Calculated properties

optB88-vdW//rev-vdW-DF2 gives the reaction IrCp(CO)2* + O* → IrCp(CO)* + CO2* on Ir(100) (remark: the same calculation in rev-vdW-DF2 missed its lab check; an adsorbate's ring lies on the surface, and has nearly left its metal; the saddle is only one stage's, and another may be higher; DFT didn't follow the whole path) an activation energy relative to the separately adsorbed reactants of 2.04 eV.
rev-vdW-DF2 gives the reaction CHCHCCH(O)CH2CH2CCH* + O* → CHCHCCH(O)CH2CH2CC* + OH* on the Rh(100) surface (remark: this method missed its lab check) an activation energy relative to the separately adsorbed reactants of 1.23 eV.
optB88-vdW//rev-vdW-DF2 predicts that the reaction Mo(CH2CHCH2)Cp(CO)2* + O* → Mo(cyclo[CCHCHCHCH])(CH2CHCH2)(CO)2* + OH* on Mo(321) precovered with 10.8 O per nm² (1.67 nm² cell) (remark: the same calculation in rev-vdW-DF2 missed its lab check on clean surfaces' barriers; an adsorbed state may be short-lived; it may split as it lands) has an activation energy relative to the separately adsorbed reactants of 2.01 eV.